| Formula | Case | Functional | Remark | Polarization induced by 1 MV/cm (normal to the film, in the softer sense) [μC/cm²] | Energy density stored at 1 MV/cm (normal to the film, in the softer sense) [J/cm³] |
|---|---|---|---|---|---|
| perovskite phase of KNbO₃ | monodomain R3m phase under 0% (110) epitaxial strain, pseudocubic axes chosen so that a ≤ b, 0 K, lattice vectors fixed | r²SCAN+rVV10 with PBEsol's Born charges and ε∞ | this method missed its lab check; the cell is polar, so this may be a frozen ferroelectric's response; one mode may be slightly unstable; r2SCAN+rVV10 missed a lab check of how strain shifts anatase's soft mode | 3.19 | 1.64 |